Simulation summary

P6_3mc ZnO (11-20)/I-42d CuGaS2 (101) heterointerface by r2SCAN+rVV10 with HSE06 band edges -> valence band discontinuity ΔEv (positive if higher in ZnO) -1.60 eV, conduction band discontinuity ΔEc (positive if higher in ZnO) -1.27 eV
Pm-3m SrTiO3 (110)/Pnnm RuSb2 (110) heterointerface by r2SCAN+rVV10 with HSE06 band edges -> valence band discontinuity ΔEv (positive if higher in SrTiO3) -2.62 eV, conduction band discontinuity ΔEc (positive if higher in SrTiO3) 0.191 eV
P-3m1 MgBr2(0001) on P63/mmc MoS2(0001) by r2SCAN+rVV10 with HSE06 band edges -> valence band discontinuity ΔEv (positive if higher in MgBr2) -2.10 eV, conduction band discontinuity ΔEc (positive if higher in MgBr2) 1.91 eV
Pnma NaMgF3 (001)/F-43m SiGe (110) heterointerface by r2SCAN+rVV10 with HSE06 band edges -> valence band discontinuity ΔEv (positive if higher in NaMgF3) -7.20 eV, conduction band discontinuity ΔEc (positive if higher in NaMgF3) 1.40 eV